Formula & Space group & Case & Method & Remark & Calculated energy band gap [eV] \\
\hline
CaZrO3 & I4/mcm & - & r²SCAN & - & 4.3 \\
CsCuC2 & P4/mmm & on the lattice of RbCuC2 & HSE & - & 2.7 \\
CoMoNb & P1, no. 1 & - & r²SCAN & - & 0.0 \\
Pb2ScTaO6 & Pmm2 & - & GW (G₀W₀@r²SCAN) & - & 3.3 \\
C2ZnN2 & I-42d & at 12 GPa & HSE06+D3 & - & 5.9 \\
Cl$_{6}$Cu$_{2}$Mo & R$\bar{3}$, no. 148 & -1.5% biaxial strain in the (0001) plane & DFT-LDA & - & 0.0 \\
ClInS & R3m, no. 160 & - & GLLB-SC & - & 3.9 \\
AuNi$_{3}$Se & Pm$\bar{3}$m, no. 221 & - & HSE & - & 0.0 \\
EuGa$_{6}$Ni & P4/mmm, no. 123 & - & HSE & - & 0.0 \\
CO2-III & Cmce & at 1 GPa & HISS & - & 9.4 \\
CrN$_{4}$Nb$_{2}$Ta & R3m, no. 160 & - & HSE & - & 0.0 \\
Ba$_{3}$O$_{6}$W & Fm$\bar{3}$m, no. 225 & at 15 GPa & DD-r²SCANH & - & 4.7 \\
Ba$_{3}$FeMn$_{2}$O$_{9}$ & P3m1, no. 156 & +1.5% biaxial strain in the (0001) plane & HSE & - & 0.0 \\
MgCd2ZnTe4 & R3m & - & HSE & - & 1.7 \\
BPt$_{6}$Zr$_{2}$ & Fm$\bar{3}$m, no. 225 & - & SCAN & - & 0.0 \\
LaMg$_{2}$Rh & Cmcm, no. 63 & - & HSE & - & 0.0 \\
MgTeMoO6 & P21212 & - & mBJ & - & 3.5 \\
La$_{2}$Mn$_{2}$O$_{5}$ & Pbam, no. 55 & +1.5% shear strain between [001] and [010] & HSE & - & 0.0 \\
Zn3Mn3Se2Te4 & P3m1 & - & HSE & doubtful: the run may have ended in a false, metastable or unconverged electronic or spin state & 0.6 \\
CoGeMg & P4/nmm, no. 129 & - & HSE & - & 0.0 \\
Al$_{2}$CoCu & P4/mmm, no. 123 & - & r²SCAN & - & 0.0 \\
Ga$_{2}$Pd$_{4}$ScZn & Immm, no. 71 & - & r²SCAN-L & - & 0.0 \\
As$_{4}$BeSi$_{2}$Zn & C2, no. 5 & - & HSE & - & 1.7 \\
FeCoPdNi & P2/m & +1% biaxial strain in the (001) plane, other dimensions held & LAK & - & 0.0 \\
As$_{6}$BiCs$_{3}$Se$_{12}$ & P$\bar{3}$, no. 147 & - & r²SCANh & - & 2.3 \\
Lu$_{3}$NSi & Cmcm, no. 63 & - & MS-B86bl & - & 0.0 \\
HfO$_{16}$Ti$_{7}$ & P1, no. 1 & +2% uniaxial strain along [001], other dimensions held & GGA-PBEsol & - & 2.4 \\
Hg$_{6}$STe$_{5}$ & P3m1, no. 156 & - & HSE & - & 0.0 \\
Co$_{6}$NiTa$_{2}$V$_{2}$ & P3m1, no. 156 & -1.5% biaxial strain in the (0001) plane & HSE & - & 0.0 \\
As$_{2}$Ni$_{2}$Yb & I4/mmm, no. 139 & -1% biaxial strain in the (100) plane & HSE & - & 0.0 \\
CS$_{2}$ & P4$_{2}$/mnm, no. 136 & at 0.5 GPa & HISS & - & 3.9 \\
Cd$_{5}$OTe$_{4}$ & I$\bar{4}$m2, no. 119 & -1.2% uniaxial strain along [001] & HSE & - & 1.2 \\